Crystal & System & Functional & Remark & Result \\
\hline
pristine am-InGaZnO$_{4}$ surface & In atom (bonded to 2 C and N, and to O of the surface) of intact adsorbed (3-dimethylaminopropyl)dimethylindium, coverage = 0.86/nm2 & PBEsol ΔSCF on r2SCAN+rVV10 geometries & its lab check passed, but had no case like this; one small patch, and a learned potential made the glass; partly dissociated, with a bond stretched by over 18%; its calibration, in a metal, may not carry over; at best metastable, as a reacted form is lower & indium 3d5/2 ionisation energy referred to the adsorbate-free surface's vacuum level after calibration against a single measured line 450.66 eV \\
fluorinated bixbyite In2O3(111), with 3.4 bridging F per nm² & surface In atom (bonded to 4 O and 2 F; 1.2 Å below the surface's top heavy atom; one of 3 alike) & r2SCAN ΔSCF on r2SCAN+rVV10 geometries & its lab check passed, but had no case like this; its calibration, in a metal, may not carry over & In 3d5/2 binding energy (referenced to the vacuum level, calibrated to one measured line) 450.34 eV \\
pristine InP (110) facet & surface In atom (bonded to 3 P, and to O of the adsorbate; 0.5 Å below the adsorbate-free surface's top heavy atom) beside intact adsorbed acetic acid, coverage = 0.68/nm2 & PBEsol ΔSCF on r2SCAN+rVV10 geometries & its lab check passed, but had no case like this; its calibration, in a metal, may not carry over & indium 3d5/2 ionisation energy referred to the adsorbate-free surface's vacuum level after calibration against a single measured line 449.21 eV \\
α-cristobalite SiO$_{2}$(101) surface with 4.9 single silanol groups per nm² & In atom (bonded to 3 Cl, and to O of the surface) of intact adsorbed InCl3, coverage = 0.61/nm2 & PBEsol ΔSCF on r2SCAN+rVV10 geometries & its lab check passed, but had no case like this; its calibration, in a metal, may not carry over & indium 3d5/2 ionisation energy referred to the adsorbate-free surface's vacuum level after calibration against a single measured line 451.69 eV \\